Simulation summary

| formula | space group | case | functional | result |
|---|---|---|---|---|
| Cd2SSe | #115 | - | PBE+D3 | volume 26.6 Å³ per atom |
| fcc Ir | - | +4.5% shear deformation between [001] and [110] | MEAM (force field) | energy relative to the unstrained cell 24.15 meV/atom; shear stress 12.15 GPa |
| zinc-blende CdSe | #216 | - | DFT-PBE | energy relative to the wurtzite structure -1.47 meV/atom |
| L12 YPt3 | - | +1% (001) biaxial strain | PET-OMAD-S (machine-learned potential) | lowest optical phonon at the zone centre (negative if imaginary) 115.1 cm⁻¹ |
| GaInBP3 | #156 | - | PET-OMat-S (machine-learned potential) | volume 19.4 Å³ per atom |
| Cu2ZnO3 | #164 | - | SevenNet-l3i5 (machine-learned potential) | volume 9.7 Å³ per atom |
| γ-ZrH | - | - | DFT-PBEsol | calculated band gap 0.00 eV |
| tetragonal LiInO2 | - | +2% (001) biaxial strain | DFT-PBEsol | strain normal to the (001) plane -2.779 % |